Calculated properties

ordered PbSe0.5Te0.5 in Fd-3m by AM05 (remark: doubtful: it includes the strain energy of another functional's geometry) -> energy relative to the Imma ordering -13.36 meV/atom
Pd8Pt4TiZr3 in I4/mmm by HSE06 -> volume 15.7 Å3/atom
W3C (tritungsten carbide) in Pnma by HISS -> volume 12.8 Å3/atom
C8H26Al2N4 in P-1 by rVV10 (remark: doubtful: the cell isn't fully relaxed) -> harmonic mean of the directional hole effective masses 3.155 m_0